DFT results

Within HSE06 hybrid DFT, a N substitutional on O (NO) in rutile tin dioxide (#136) (charge +1, spin 1, about Cs symmetry, nucleus: O with 3 Sn at 2.07 to 2.08 Å, 2.73 Å from the atom with the most spin, mean of 2 alike) (remark: this charge is never the stable one) is found to have a p-orbital spin population in the atom's PAW sphere of 0.054 electrons.

An In atom (neighbours O at 2.10, 2.14, 2.16, 2.18 and 2.18 Å; nearest metal Ga at 3.36 Å; 3.1 Å from the defect) at interstitial H (charge 0; as H on metal; nearest metals In at 2.3 Å, Ga at 3.1 Å, In at 3.1 Å, Zn at 3.2 Å and In at 3.2 Å) in amorphous InGaZnO4 of low density (5.24 g/cm³) was studied in r2SCAN meta-GGA (remark: a learned potential made the glass; this method's Ga and In couplings were 30 to 70% too small in two measured radicals; the isotropic part lacks core polarization; this form is never the stable one in HSE06), where its a_iso(¹¹⁵In) equals -44.6 MHz, its principal value of A(¹¹⁵In) with the smallest magnitude equals -43.5 MHz, its middle eigenvalue of the In-115 hyperfine matrix (ordered by magnitude) equals -44.9 MHz and its ¹¹⁵In HFCC (largest-magnitude principal component) equals -45.4 MHz.

Within DFT (PBEsol), Zn-Zr co-doped h-BN-like GaN (12.5% Zn, 12.5% Zr of cation sites), constrained to be planar (fully relaxed, single Ga36Zn6Zr6N48 SQS) (remark: the same calculation in HSE06 missed its lab check) is found to have a calculated electronic band gap (counting any defect levels) of 0.9 eV.

Within ωB97M(2)//PBE0-D3(BJ), the gas-phase reaction SiCl3(StBu) → SiCl3(SH) + Me2C=CH2 (remark: not checked against measurements) is found to have a ΔH(298 K) of reaction of 81.3 kJ/mol.

Within DFT (PBEsol), a 4-atom Ta cluster on CH3-terminated Si(111), with one CH3 per top-layer Si atom (most stable configuration found, no reaction with the surface) (remark: the same calculation in r2SCAN+rVV10 missed its lab check; may include a change of the surface itself; rests on an intact structure that is metastable against reacting with the surface) is found to have an energy released per atom when isolated adatoms aggregate into the cluster (positive if exothermic) of 4.71 eV and an E_detach (one atom to an isolated adatom) of 5.76 eV.

Within r²SCAN on r²SCAN+rVV10 geometries, a C atom (bonded to O, and to N and Si of the surface) of intact adsorbed CO on beta-Si3N4 (0001) (clean surface) (θ = 0.67 nm⁻²) (remark: the surface is metastable, as it has a lower form) is found to have a C Bader charge (ground state) of 0.91 e.

Within CCSD(T)//ωB97X-D3(BJ), gaseous ReO(OMe) (name: methoxooxorhenium) (remark: not checked against measurements) is found to have a first vertical ionization energy of 8.06 eV, an ionization energy (adiabatic) of 8.02 eV, an E(neutral) − E(anion) with both at the neutral equilibrium geometry of 1.45 eV, an electron affinity E(optimized neutral) − E(optimized anion) of 1.72 eV and a vertical photodetachment energy of the anion of 1.85 eV.

Within B2GP-PLYP-D3(BJ)//ωB97X-D3(BJ), the gas-phase dipolar dissociation e⁻ + MoCl2(CO)3 → MoCl2(CO)2⁻ + CO⁺ + e⁻ (remark: not checked against measurements; a ground state's spin is unsure) is found to have a thermochemical threshold Eth(0 K) of 12.08 eV.

Within r²SCAN+rVV10, a shorted parallel-plate capacitor made of (0001)-oriented WZ ZnO and (111)-oriented, nitrogen-terminated NbN electrodes (film thickness 8 cation planes, misfit strain taken up by rock-salt NbN, sharp interfaces, no domain walls, P directed away from the interface at plane 1) (remark: not checked against measurements; an electrode reconstructed) is found to have a PDOS of cation plane 7 at the Fermi level of 0.0043 per eV per cation and a PDOS of cation plane 8 at the Fermi level of 0.044 per eV per cation.

a pair of neutral P and Co atoms in vacuum (best candidate found for the electronic ground state) was studied in scalar-relativistic r²SCAN, where its HOMO energy at 1.1 Å equals -4.51 eV, its HOMO energy at 1.2 Å equals -4.18 eV, its HOMO energy at 1.3 Å equals -4.69 eV, its HOMO energy at 1.4 Å equals -4.82 eV, its HOMO energy at 1.5 Å equals -4.67 eV and its HOMO energy at 1.6 Å equals -4.96 eV.

Within ωB97M-V//ωB97X-D3(BJ), the electron-induced dipolar dissociation of gaseous IrI(CO) into I⁻ and Ir(CO)⁺ (remark: not checked against measurements; a ground state's spin is unsure) is found to have a thermochemical threshold Eth(0 K) of 7.82 eV.

The initial uptake of (cyclopentadienyl)trimethoxohafnium after the inhibitor (dimethylamino)trimethylsilane (100 Pa; a layer with a one-molecule gap in each cell wherever it stays) on W(110) (bare) against a-Si3N4 terminated by NH2 at 4.3 per nm² and NH at 4.3 per nm² (precursor partial pressure 10 Pa) was studied in transition-state theory on rev-vdW-DF2//r²SCAN+rVV10 (no better than guessing on published processes) (remark: this method missed its lab check on sticking probabilities; first steps on ideal surfaces, not a film's selectivity; one patch of a glass that a learned potential made; the slab has a lower form; this approach missed its lab check on selectivity; uptake on W(110) may be too high), where its log10 of the W(110)/Si3N4 uptake rate ratio at 150 °C equals 5.4, its log10 of the W(110)/Si3N4 uptake rate ratio at 250 °C equals 6.0 and its log10 of the W(110)/Si3N4 uptake rate ratio at 350 °C equals 6.5.

Within r²SCAN+rVV10, single Ti atom on free-standing pristine h-BN monolayer (adsorption site, 72-atom periodic sheet) is found to have a highest occupied eigenvalue aligned to the electrostatic vacuum potential on the atom's side of -3.23 eV and a lowest unoccupied molecular orbital (LUMO) energy with respect to the vacuum on the atom's side of the sheet of -1.79 eV.

Vacancy-mediated Na diffusion on the Zn sublattice in wurtzite zinc oxide (path: the lowest for long-range travel within one plane, charge -3) was studied in r2SCAN meta-GGA (remark: the pair may not be bound; a rival form or path lies close; not checked against measurements), where its lowest principal component of the activation elastic dipole tensor, transition state minus the orientation average of the ground state (positive if the crystal expands) equals -9.7 eV, its intermediate principal value of the saddle-point elastic dipole tensor relative to the orientation-averaged ground state (positive = expansive) equals -2.9 eV and its largest principal value of the saddle-point elastic dipole tensor relative to the orientationally averaged ground-state dipole tensor (positive for lattice expansion) equals -0.3 eV.

An In atom (neighbours O at 2.08, 2.11, 2.13, 2.15 and 2.19 Å; nearest metal Ga at 3.14 Å; 5.27 Å from the defect) at an O vacancy (charge +1; the missing O was bonded to 2 Ga and 1 Zn; nearest metals Zn at 1.8 Å, Ga at 1.9 Å, Ga at 2.3 Å, Ga at 2.9 Å and Ga at 3.6 Å) in amorphous In-Ga-Zn oxide (In:Ga:Zn = 1:2:1) was studied in r2SCAN meta-GGA (remark: not checked against measurements; a learned potential made the glass; this method's Ga and In couplings were 30 to 70% too small in two measured radicals; the isotropic part lacks core polarization; this form is never the stable one in HSE06), where its a_iso(¹¹⁵In) equals 156 MHz, its principal value of A(¹¹⁵In) with the smallest magnitude equals 150 MHz, its middle eigenvalue of the In-115 hyperfine matrix (ordered by magnitude) equals 150 MHz and its ¹¹⁵In HFCC (largest-magnitude principal component) equals 168 MHz.

Ti(NH3)F(ads) → TiF(ads) + NH3(ads) on mixed-terminated (N/Ti) TiN(100) was studied in harmonic transition-state theory on rev-vdW-DF2 (remark: this method missed its lab check on barriers), where its 200 °C forward rate constant, log10(k/s⁻¹) equals 6.8, its 300 °C forward rate constant, log10(k/s⁻¹) equals 7.9 and its 400 °C forward rate constant, log10(k/s⁻¹) equals 8.7.